First-principles data

compound & theory & result \\
\hline
hexagonal SrP(10-10)/tetragonal Bi₂O₂Se(103) & r2SCAN+rVV10 with HSE06 band edges & valence band discontinuity ΔE_v (positive if higher in SrP) 1.05 eV; conduction band discontinuity ΔE_c (positive if higher in SrP) 1.24 eV \\
P3121 BeF2(10-10) on Fm-3m KI(110) & r2SCAN+rVV10 with HSE06 band edges & valence band discontinuity ΔE_v (positive if higher in BeF₂) -4.90 eV; conduction band discontinuity ΔE_c (positive if higher in BeF₂) 1.46 eV \\
Fm-3m Cs2ZrCl6(110) on F-43m GaSb(110) & r2SCAN+rVV10 with HSE06 band edges & valence band discontinuity ΔE_v (positive if higher in Cs₂ZrCl₆) -3.63 eV; conduction band discontinuity ΔE_c (positive if higher in Cs₂ZrCl₆) 0.682 eV \\
hexagonal PbI₂(0001)/cubic CdS(110) & r2SCAN+rVV10 with HSE06 band edges & valence band discontinuity ΔE_v (positive if higher in PbI₂) -0.195 eV; conduction band discontinuity ΔE_c (positive if higher in PbI₂) -0.107 eV \\